fully OH-terminated Si(111) surface, recoil ejection of Si from the surface, kick along the outward normal to the Si atom, which has 4 Si-Si bonds to the surface and lies 2.92 Å below the highest atom, 1.15 nm² cell at 0 K by r2SCAN meta-GGA → average Si–Si bond distance to the substrate before the kick 2.35 Å
CaF2 in Fm-3m, interstitial La, in the lowest form on its migration path by r2SCAN meta-GGA (remark: not checked against measurements) → lowest diagonal component of the elastic dipole tensor in its principal axes, for charge state +3 and a Fermi level at the valence band edge (positive if it swells the crystal) 22.1 eV, intermediate principal value of the elastic dipole tensor (positive = expansive) for charge state +3, Fermi level at the VBM 22.1 eV, maximum principal elastic dipole, charge +3, E_F − E_VBM = 0 (positive for expansion) 24.0 eV
In-Zn-O in the amorphous phase (In:Zn at. ratio 1:5), Zn atom (with a share of the trapped electrons; neighbours O at 1.94, 1.97 and 2.01 Å; nearest metal In at 2.50 Å; 3.86 Å from the defect) at interstitial H (charge -1; as a hydroxyl; nearest metals Zn at 2.5 Å, Zn at 2.6 Å, Zn at 2.6 Å, Zn at 2.7 Å and In at 2.7 Å) by r2SCAN ΔSCF (remark: not checked against measurements; a learned potential made the glass; it may ionize in a larger cell; metals trap two of the electrons, and in HSE06 such forms are almost never as stable as charge +1; includes a lasting rearrangement of the glass; without the cell's charged background, about 0.2 eV higher per unit of positive charge) → Zn 2p chemical shift in binding energy, referenced to the average of all Zn sites in the defect-free film -0.13 eV
a-InGaZnO₄ (cooling rate 3 K/ps), O atom (bonded to 2 In and 1 Ga; to 2 In and 2 Ga without the defect; 1.45 Å from the defect) at an O vacancy (charge +2; the missing O was bonded to 2 In and 1 Ga; nearest metals In at 2.0 Å, Ga at 2.1 Å, Ga at 2.5 Å, In at 2.7 Å and Ga at 3.3 Å) by HSE06 on r2SCAN geometries (remark: such values missed their lab check; a learned potential made the glass) → ¹⁷O C_Q 5.10 MHz
SiH₃N(CH₃)₂* → SiH₂N(CH₃)₂* + H* on Ni/Si-terminated NiSi(111) with 3.5 preadsorbed N(CH₃)₂ per nm², 1.16 nm² cell by optB88-vdW//rev-vdW-DF2 (remark: the same calculation in rev-vdW-DF2 missed its lab check on clean surfaces' barriers; the barrier may be far too high, as the path may not begin at the reactant's lowest pose; getting through the layer probably has a higher barrier) → TS energy vs. gas-phase reactant 0.23 eV
dissociation of adsorbed Rh(CH₂CHCH₂)(CO) into adsorbed Rh(CO) and CH₂CHCH₂ on the Al/Rh-terminated RhAl(110) surface bearing 4.9 AlCl per nm², 1.01 nm² cell by optB88-vdW//rev-vdW-DF2 (remark: this method puts whole depositions too far uphill; an adsorbed state may be short-lived) → reaction energy with each species adsorbed separately -0.34 eV
AlN(101̄0) with each surface Al terminated by one F and each surface N by one H, etch step *Al + *NH + HF(g) + HF(g) → *Al-F + *NH-H + HF(g) (HF splitting its H-F bond over Al and NH, with a second HF as the proton's relay), 0.93 nm² cell by r2SCAN+rVV10 (remark: the saddle covers only a later part of the step; charges from the smooth valence density) → Bader effective charge of the reacting Al atom at the reaction's saddle point 2.47 e, Bader effective charge of the reacting N atom at the reaction's saddle point -1.96 e
corundum (alumina), Na atom occupying an Al lattice site (Na_{Al}), charge -1, spin 1/2, about C1 symmetry, nucleus: Al with 6 O at 1.78 to 2.03 Å, 1.96 Å from the atom with the most spin by HSE06 hybrid DFT (remark: the isotropic part lacks core polarization) → principal ²⁷Al hyperfine coupling of smallest magnitude -13.2 MHz, aluminum-27 A-tensor principal value ranked second by magnitude -15.5 MHz, largest-magnitude principal component of A(²⁷Al) -16.1 MHz
[Zr(C₄H₃O₆)(OH)₂(H₂O)₂]- in aqueous media, pentagonal bipyramidal, singlet, ligand bound by 1 alcohol O, 1 alcohol OH and 1 carboxyl O, protonated at coordinated alcohol O; ligand, in any protonation state: L-tartrate by B3LYP-D4/C-PCM with 12 explicit outer waters → mean interatomic distance from Zr to the ligand's alcoholic O 2.098 Å, average Zr–O(carboxyl) bond length 2.211 Å, mean d(Zr–OH, alcohol) 2.384 Å, average Zr–O distance to the hydroxo ligands 2.056 Å, average Zr–O distance to the coordinated water molecules 2.276 Å, number of H-bonds donated by the solute to the outer waters 4
a-InGaZnO (In:Ga:Zn = 3:1:1), In atom (neighbours O at 2.11, 2.14, 2.16, 2.21, 2.28 and 2.44 Å; nearest metal Ga at 3.15 Å; 3.12 Å from the defect) at interstitial H (charge +1; as a hydroxyl; nearest metals Zn at 2.2 Å, In at 2.4 Å, In at 2.6 Å, Ga at 2.6 Å and In at 2.9 Å) by LAK on r2SCAN geometries (remark: such values missed their lab check, which had only other elements; a learned potential made the glass) → C_Q (e²qQ/h) of ¹¹⁵In -218 MHz, η (EFG) 0.57
reaction Cu(hfac)(vtms)* → Cu(CF3C(O)CC(CF3)O)(vtms)* + H* on Cu(111), hfac: hexafluoroacetylacetonate, vtms: vinyltrimethylsilane, SiC5H12 by harmonic transition-state theory on RPBE//rev-vdW-DF2 → base-10 logarithm of the per-site reverse rate constant in s⁻¹ at 300 °C and unit coverages -3.9, log10 of the reaction probability per gas-surface collision at 300 °C -35.7
gaseous SiMe3(NEtMe), name: (ethylmethylamino)trimethylsilane by binary-encounter-Bethe (BEB) theory on G0W0 levels//ωB97X-D3(BJ) (remark: not checked against measurements) → Maxwellian electron-impact ionization rate coefficient at T_e = 2 eV 6.2e-16 m³/s, Maxwellian electron-impact ionization rate coefficient at T_e = 3 eV 4.9e-15 m³/s, Maxwellian electron-impact ionization rate coefficient at T_e = 5 eV 3.2e-14 m³/s, Maxwellian electron-impact ionization rate coefficient at T_e = 10 eV 1.7e-13 m³/s
O-terminated TiN(111) (1 ML of O on the sites of the next N layer, with H on one third of the O atoms), F atom (bonded to Ti of the surface) of reacted ClF3 (split into Cl (on Ti), 2 × F (on Ti) and HF (with H from the slab, with no bond to the surface)), coverage 1.08 per nm² by PBEsol ΔSCF on r2SCAN+rVV10 geometries (remark: not checked against measurements; an idealized termination; other products may be lower) → ΔE_B(F 1s) + Φ(adsorbate-free surface), relative to the average over 3 F bonded to Cl in gaseous ClF₃ -5.79 eV
wurtzite GaN in P63mc, Al on Ga's site next to interstitial F, charge 0, spin 1/2, about Cs symmetry, nucleus: Ga with 4 N at 1.96 to 1.97 Å, 2.56 Å from the atom with the most spin by DD-PBE0 on HSE06 geometries (remark: this charge is never the stable one; the isotropic part lacks core polarization) → A_iso(⁶⁹Ga) -49.9 MHz, axial hyperfine coupling constant b of ⁶⁹Ga (with A∥ = a + 2b) 1.50 MHz
reaction Al(iPr-amd)(C2H5)* → Al(iPr-amd)* + C2H5* on Al-terminated Ni2Al3(10-11), iPr-amd: N,N'-diisopropylacetamidinate by rev-vdW-DF2 (remark: this method missed its lab check; the barrier may be far too high, as the top wasn't joined to the reactant; no saddle, as the path falls straight to the products) → maximum energy along the proposed reaction path, relative to the adsorbed reactant 0.97 eV
substitutional Mn on Si sites at the CoSi(001)/TiN(111) interface (B20 CoSi, Ti-terminated TiN), substituting on the most compressed Si site, one solute atom per 1.15 nm², matched at 6:15 surface cells, rotated by 0°, TiN strained by 1.5% and -2.4% by r2SCAN meta-GGA (remark: not checked against measurements; an idealized interface, with no sites tried inside the TiN; r2SCAN probably overstates its magnetism; the host has moments that may be an artifact; the interface was relaxed in a higher electronic state) → segregation energy from substitutional solution in the CoSi bulk (negative when the solute is bound) 0.01 eV
first intermediate in the aqueous cleavage of the Si-Si bond of SiH(OSiH3)(SiH3)-SiH3 (a cluster model of silicon's native oxide) by F⁻ with NH4⁺, 3 further explicit waters, etchant at 1 mol/L, its parts already together, associative path; at this point: adduct by ωB97M-V/SMD//B3LYP-D4 → WBI of the Si–Si bond to the leaving group 0.95, charge of the central Si in Knizia's intrinsic atomic orbital scheme 0.74 e, q_IAO(leaving Si) 0.34 e, WBI of the newly formed Si–F bond 0.35
substitutional Mg (on Si) at the (113) twin interface in Strukturbericht C54 TiSi₂, 2.79 solute atoms per nm², with a the shortest axis and c the longest by r2SCAN + Landauer transport (remark: this method missed its lab check on pure metals' clean boundaries; may not be converged) → change in specific resistance relative to the clean grain boundary 0.24 fΩ m², ASR (area-specific resistance) 1.91 fΩ m², average electron reflection coefficient 53.5 %, Landauer G/A 0.2792 ×10¹⁵ S/m²
perovskite KTaO3, (111) film at -2% biaxial strain, space group R-3m by DD-PBE0 on r2SCAN+rVV10 geometries (remark: not checked against measurements) → calculated band gap 3.78 eV
In-Ga-O in the amorphous phase (In:Ga at. ratio 1:5), Ga atom (bonded to 4 O; 3.91 Å from the defect) at an O vacancy holding one H (charge +1; as H on metal; the missing O was bonded to 1 In and 2 Ga; nearest metals Ga at 1.7 Å, Ga at 1.8 Å, In at 2.6 Å, Ga at 3.3 Å and In at 3.7 Å) by r2SCAN meta-GGA (remark: such values missed their lab check; a learned potential made the glass) → quadrupole interaction constant C_Q of the ⁷¹Ga nucleus -22.4 MHz, η (EFG) 0.83
an O vacancy with added H near the interface of amorphous ZrO2 on amorphous Al2O3, 5.2 Å into the amorphous Al2O3 from interface 1 by HSE06 hybrid DFT (remark: one site in one model; the passivant doesn't stay bonded at the defect; a nearby site is lower; a lower state of another sort isn't counted; includes a wider rearrangement of the stack; its depth differs with its charge; this method missed its lab check) → thermodynamic charge-state transition energy (+3/+1) measured from the valence band top of amorphous ZrO₂ 2.60 eV
amorphous In-Ga oxide (In:Ga = 1:2), Ga atom (bonded to 4 O; 3.16 Å from the defect) at interstitial H (charge -1; as H on metal; nearest metals In at 1.8 Å, In at 2.0 Å, Ga at 2.7 Å, Ga at 2.9 Å and Ga at 3.0 Å) by HSE06 on r2SCAN geometries (remark: such values missed their lab check; a learned potential made the glass; usually not the lowest form at this charge) → quadrupole interaction constant C_Q of the ⁷¹Ga nucleus 14.3 MHz
In-Zn-O in the amorphous phase (In:Zn at. ratio 1:2), O atom (bonded to 2 In and 2 Zn; 3.20 Å from the defect) at interstitial H (charge -1; as H on metal; nearest metals In at 1.9 Å, Zn at 2.0 Å, In at 2.2 Å, In at 3.2 Å and In at 3.2 Å) by LAK on r2SCAN geometries (remark: such values missed their lab check; a learned potential made the glass; usually not the lowest form at this charge) → ¹⁷O C_Q 2.07 MHz
a-InGaZnO (In:Ga:Zn = 2:1:2), O atom (bonded to 3 In and 1 Zn at 1.99 to 2.26 Å), defect-free, quenched sample 6 by HSE06 on r2SCAN geometries (remark: such values missed their lab check; a learned potential made the glass) → ¹⁷O C_Q -2.62 MHz